Calculated properties

PtPdNi₂Si₄ (Pm), +2.4% isotropic strain within the (010) plane by MACE-MPA-0 (machine-learned potential) => atomic volume 13.7 Å3/atom
Cu₂NiSe₃ (P6̄m2), 3 GPa by rVV10 => DOS within ~0.4 eV of E_F 0.645 states/eV per atom, degree of spin polarisation around E_F -11.86 %, highest spin moment of any atom 0.338 μB
FeMn₂ (P3̄m1) by PET-OMat-S (machine-learned potential) => shear modulus (VRH average) 67.82 GPa, Young's modulus E in the Hill approximation 174.7 GPa, elastic modulus C11 274.7 GPa, elastic modulus C12 98.77 GPa, elastic modulus C13 44.38 GPa, elastic modulus C33 311.5 GPa
Li2CoCr3O8 (P-1) by PBE+U => net magnetization 0.50 Bohr magnetons per atom